First-principles data

HSE06 run on Cu3Ti4O12 (Im-3, #204) finished: average DOS within approximately ±0.4 eV of the Fermi level = 0.270 states/eV per atom
HISS run on AlPd (P2_13, #198), Zr at the Pd position (ZrPd), site fraction 1/16 finished: average DOS within approximately ±0.4 eV of the Fermi level = 0.186 states/eV per atom
r2SCAN+rVV10 run on A15 AuTi3, Hf at the Ti position (HfTi), site fraction 1/24 finished: average DOS within approximately ±0.4 eV of the Fermi level = 0.983 states/eV per atom
PBEsol run on Ag2Te2O7 (Imma, #74), Nb at the Te position (NbTe) (site 2 of 2), site fraction 1/8 finished: average DOS within approximately ±0.4 eV of the Fermi level = 0.341 states/eV per atom
r2SCAN run on ruthenium monoboride (RuB) (P-6m2, #187), vanadium at the Ru position, site fraction 1/18 finished: average DOS within approximately ±0.4 eV of the Fermi level = 0.343 states/eV per atom
LDA run on Sn2CuSb3 (Cc, #9) finished: average DOS within approximately ±0.4 eV of the Fermi level = 0.161 states/eV per atom
r2SCAN run on W2Ta2S7Te (P1, #1), vanadium at the Ta position (4-fold site), site fraction 1/4 finished: average DOS within approximately ±0.4 eV of the Fermi level = 0.393 states/eV per atom, DOS spin polarization near EF = -10.03 %, total spin moment per cell = 1.898 μB, maximum atom-resolved spin moment = 1.105 μB
r2SCAN run on Al3Mo2V2 (R-3m, #166), neutral vanadium vacancy (Vac_V), cell size N_atoms = 28 finished: average DOS within approximately ±0.4 eV of the Fermi level = 0.548 states/eV per atom
mBEEF run on Y4CS3 (I4/mmm, #139) finished: average DOS within approximately ±0.4 eV of the Fermi level = 0.291 states/eV per atom
r2SCAN run on Ga4AgAu3Y2 (P-4m2, #115), neutral Au vacancy (VAu) (5-fold site), cell size N_atoms = 30 finished: average DOS within approximately ±0.4 eV of the Fermi level = 0.455 states/eV per atom
PBEsol run on NiAs-type SnIr (P6_3/mmc, #194), Co at the Sn position (CoSn), 5.56% Co substitution finished: average DOS within approximately ±0.4 eV of the Fermi level = 0.531 states/eV per atom, DOS spin polarization near EF = -12.62 %, total spin moment per cell = 2.757 μB, maximum atom-resolved spin moment = 1.985 μB
BEEF-vdW run on Os4BaSb12 skutterudite finished: average DOS within approximately ±0.4 eV of the Fermi level = 0.734 states/eV per atom
HSE06 run on LaMn2GeSi (I4mm) finished: average DOS within approximately ±0.4 eV of the Fermi level = 0.272 states/eV per atom, DOS spin polarization near EF = -35.49 %, maximum atom-resolved spin moment = 4.236 μB
PBEsol run on Cs2OsCl6 (Fm-3m) finished: average DOS within approximately ±0.4 eV of the Fermi level = 0.459 states/eV per atom, DOS spin polarization near EF = -88.38 %, maximum atom-resolved spin moment = 1.415 μB
PBEsol run on Pd5Pt (C2/m, #12), neutral H at an interstitial site (H_i), cell size N_atoms = 36 finished: average DOS within approximately ±0.4 eV of the Fermi level = 1.623 states/eV per atom
HSE06 run on Hf3Y4 (I4/mmm, #139) finished: average DOS within approximately ±0.4 eV of the Fermi level = 1.057 states/eV per atom
r2SCAN run on C54 titanium disilicide (Fddd, #70), Pb at the Si position (PbSi), site fraction 1/24 finished: average DOS within approximately ±0.4 eV of the Fermi level = 0.357 states/eV per atom
PBEsol run on Fe3Al (P4/mmm), Mn substituting for Fe (next to 2 Al and 12 Fe), 1 in 24 (remark: doubtful: it relaxed to a cell whose proportions differ from the given one's by over 8%) finished: average DOS within approximately ±0.4 eV of the Fermi level = 1.118 states/eV per atom, DOS spin polarization near EF = 35.06 %, total spin moment per cell = 26.21 μB, maximum atom-resolved spin moment = 2.173 μB
r2SCAN run on Ga3InZn4La2 (P-4m2, #115), neutral Zn self-interstitial (Zn_i), cell size N_atoms = 30 finished: average DOS within approximately ±0.4 eV of the Fermi level = 0.254 states/eV per atom
r2SCAN+SOC run on Y8SiSe3S4 (R-3m, #166), I at the Se position (ISe), site fraction 1/6 finished: average DOS within approximately ±0.4 eV of the Fermi level = 0.360 states/eV per atom
r2SCAN run on Al5In3N6P2 (P3m1, #156), Zn at the Al position (ZnAl) (site 2 of 5), site fraction 1/15 finished: average DOS within approximately ±0.4 eV of the Fermi level = 0.067 states/eV per atom
vdW-DF-cx run on iron disilicide (FeSi2) (P4/mmm, #123) finished: average DOS within approximately ±0.4 eV of the Fermi level = 0.413 states/eV per atom
r2SCAN run on alpha-diplatinum silicide, Bi at the Pt position (BiPt), site fraction 1/32 finished: average DOS within approximately ±0.4 eV of the Fermi level = 0.304 states/eV per atom
HSEsol run on Ta2NbWCo8 (P3m1), neutral Co vacancy (site 4 of 4), 36-atom cell finished: average DOS within approximately ±0.4 eV of the Fermi level = 0.468 states/eV per atom, DOS spin polarization near EF = 9.55 %, total spin moment per cell = 49.72 μB, maximum atom-resolved spin moment = 2.171 μB
r2SCAN run on SnPd2 (P-62m, #189), neutral Sn vacancy (VSn) (9-fold site), cell size N_atoms = 27 finished: average DOS within approximately ±0.4 eV of the Fermi level = 0.382 states/eV per atom
PBEsol run on Ga6Fe6Hf (Immm, #71), neutral Hf-on-Ga antisite defect (HfGa) (site 1 of 3), cell size N_atoms = 26 finished: average DOS within approximately ±0.4 eV of the Fermi level = 0.600 states/eV per atom, DOS spin polarization near EF = -30.94 %, total spin moment per cell = 19.36 μB, maximum atom-resolved spin moment = 1.829 μB
AM05 run on Al3Co3Si (R-3m, #166) finished: average DOS within approximately ±0.4 eV of the Fermi level = 0.590 states/eV per atom, DOS spin polarization near EF = -0.75 %, maximum atom-resolved spin moment = 0.244 μB
HSE12s run on Ba8Bi5Se (I-4), neutral Ba vacancy (9-fold site), 28-atom cell finished: average DOS within approximately ±0.4 eV of the Fermi level = 0.641 states/eV per atom
r2SCAN+SOC run on MgTi2Sn (P4/mmm), Pb substituting for Mg, 12.5% Pb finished: average DOS within approximately ±0.4 eV of the Fermi level = 0.870 states/eV per atom
OFR2 run on Ag2Al (P2/m), Mg substituting for Ag (next to 10 Ag and 2 Al), 1 in 16 finished: average DOS within approximately ±0.4 eV of the Fermi level = 0.261 states/eV per atom
PBEsol run on Ti7As2S2 (Imm2), neutral S vacancy, 33-atom cell finished: average DOS within approximately ±0.4 eV of the Fermi level = 0.773 states/eV per atom
r2SCAN+SOC run on Zn6ZrHf3Sc2 (I4mm, #107) finished: average DOS within approximately ±0.4 eV of the Fermi level = 0.621 states/eV per atom